Simulation summary

one NH3 molecule on free-standing monolayer h-BN with a triangular nine-atom hole (six B and three N) whose 9 rim atoms each carry one H, at the transition state for passing through
functional: r²SCAN+rVV10
7th highest harmonic frequency from the guest-only partial Hessian: 327 cm^-1
8th highest harmonic frequency from the guest-only partial Hessian: 209 cm^-1
9th highest harmonic frequency from the guest-only partial Hessian: 155 cm^-1
10th highest harmonic frequency from the guest-only partial Hessian: 126 cm^-1
imaginary frequency along the path in the rigid-sheet approximation: 133 cm^-1